First-principles data

crystal & system & theory & remark & result \\
\hline
Ge-substituted rutile TiO$_2$ (1 Ge_Ti per 8-f.u. cell) & film of Cm symmetry, (110) orientation, epitaxially clamped to MoO$_2$ & r2SCAN+rVV10 & not checked against measurements; for one orientation of the dopants & O weight at the valence band maximum (VBM) 0.95; Ti weight at the valence band maximum (VBM) 0.05; Ti-projected weight of the conduction band edge 0.89; O-projected weight of the conduction band edge 0.07 \\
gaseous ClF4 & name: chlorine tetrafluoride & binary-encounter-Bethe (BEB) theory on Hartree-Fock orbitals with an ωB97M-V threshold & not checked against measurements & 15 eV total electron ionisation (EI) cross-section 0.0471 Å²; 20 eV total electron ionisation (EI) cross-section 0.436 Å²; 30 eV total electron ionisation (EI) cross-section 2.26 Å²; 50 eV total electron ionisation (EI) cross-section 4.61 Å²; 70 eV total electron ionisation (EI) cross-section 5.73 Å²; 100 eV total electron ionisation (EI) cross-section 6.33 Å² \\
neutral B atom interacting with a neutral W atom in vacuum & lowest-energy electronic solution found, vs. two non-interacting atoms & scalar-relativistic PBE0 & not checked against measurements & interatomic potential energy U(r) at r = 0.15 Å 10801.8 eV; interatomic potential energy U(r) at r = 0.2 Å 5944.4 eV; interatomic potential energy U(r) at r = 0.25 Å 3613.1 eV; interatomic potential energy U(r) at r = 0.3 Å 2356.6 eV; interatomic potential energy U(r) at r = 0.35 Å 1599.2 eV; interatomic potential energy U(r) at r = 0.4 Å 1112.0 eV \\
displacement of 2 H$_2$O from aqueous [Ga(H$_2$O)$_6$]³⁺ by one C$_3$H$_5$O$_3$⁻ anion to form [Ga(C$_3$H$_5$O$_3$)(H$_2$O)$_4$]²⁺ & ligand, in any protonation state: L-lactate & LC-ωPBE-D3(BJ)/SMD//B3LYP-D4 with no outer waters & the same calculation in ωB97M-V/SMD missed its lab check; the method's mean absolute error on like measurements is 8.8 log units & log10 of the association constant at 25 °C 13.5 \\
gas-phase reaction ScF2 → ScF + F & - & PBE0-D3(BJ) & not checked against measurements; a ground state's spin is unsure & bond dissociation enthalpy (BDE) at 298 K 625.0 kJ mol⁻¹; ΔrS(298 K, 1 bar) 105 J/(mol K) \\
the aqueous oxidation of the Si-H bond of Si(GeH3)(SiH3)2-H (a cluster model of SiGe) by peracetic acid & 3 further explicit waters, etchant at 1 mol/L, one-step oxidation & ωB97M-V/SMD//B3LYP-D4 & this method missed its lab check; probably too high, as this functional overestimates saddles with a long O-O bond & electronic energy of the transition state relative to the separated reactants (Si-O forms, H-O forms, Si-H breaks, O-O breaks and 2 H transfers) 95.6 kJ/mol \\
single Ta atom on freestanding 1T-HfS$_2$ monolayer with two S vacancies at nearest sites on opposite faces & as-landed position, N$_{sheet}$ = 46 with PBC & r2SCAN+rVV10 & the spin state depends on the k-mesh & HOMO energy referenced to vacuum at the atom-bearing face -4.84 eV; LUMO energy referenced to vacuum at the atom-bearing face -4.68 eV \\
Sn(acac)2 adsorbed on hydroxylated α-Al2O3(0001), with 15.3 bridging OH per nm² & coverage 0.73 per nm², intact & ωB97M-V//r2SCAN+rVV10 & not checked against measurements & energy of adsorption, negative when adsorption is favorable -1.52 eV \\